According to PBEsol on HSE06 geometries, Ca on Hf's site next to Sn on Hf's site in monoclinic HfO2 [P21/c] (charge -1, spin 1/2, about C1 symmetry, nucleus: Hf with 7 O at 2.04 to 2.21 Å, 3.14 Å from the atom with the most spin) (remark: this charge is never the stable one) has a site spin magnetisation (Voronoi-cell integration) of -0.004 electrons.
According to r2SCAN on HSE06 geometries, C on Si's site next to Cl on C's site in 4H-SiC [P63mc] (4H polytype, charge 0, spin 1/2, on the hexagonal site of C and the quasi-cubic site of Si, about Cs symmetry, nucleus: Si with 4 C at 1.88 to 1.89 Å, 2.65 Å from the atom with the most spin) has a site spin magnetisation (Voronoi-cell integration) of 0.054 electrons.